Computed values

HSE06 ΔSCF on r2SCAN+rVV10 geometries predicts that a surface Zn atom (bonded to 4 O, and to O of the adsorbate; 2.5 Å below the adsorbate-free surface's top heavy atom) beside reacted CO (turned into CHO2 (with OH from the slab, on In and Zn)) on am-InGaZnO4 with a surface OH concentration of 6.9 per nm² (coverage 0.86 per nm²) (remark: its lab check passed, but had no case like this; one small patch, and a learned potential made the glass; the surface is metastable, as it has a lower form; its calibration, in a metal, may not carry over; other products may be lower) has a binding energy Eb of the zinc 2p3/2 level with respect to the vacuum level of the surface without adsorbates (calibrated to one measured line) of 1026.05 eV.